First-principles data

crystal & system & theory & remark & ¹⁷O quadrupolar coupling constant C_Q [MHz] \\
\hline
amorphous InGaZnO4 with a low mass density of 5.53 g cm⁻³ & O atom (bonded to 1 In and 3 Zn; 3.90 Å from the defect) at an O vacancy (charge +2; the missing O was bonded to 1 Ga and 3 Zn; nearest metals Ga at 2.3 Å, Zn at 2.6 Å, Zn at 3.1 Å, Zn at 3.5 Å and Ga at 3.6 Å) & LAK on r²SCAN geometries & such values missed their lab check; a learned potential made the glass; the sign means little, as η is near 1 & 3.00 \\